DFT results

## AlN, Pt dopant on an Al site, defect conc. 1E20/cm3, q = +1, 2 unpaired e⁻, directional avg., excl. free-carrier scattering
HSE06 (partly with r²SCAN force constants) + T-matrix and Boltzmann transport results
remark: the same calculation in r2SCAN missed its lab check on dopants that give free carriers; the defect's scattering is probably a little low; leaves out scattering by the defect's spin or reorientation
lattice contribution to the thermal conductivity at 200 K: 124 W/m-K
lattice contribution to the thermal conductivity at 400 K: 88.2 W/m-K
lattice contribution to the thermal conductivity at 600 K: 67.0 W/m-K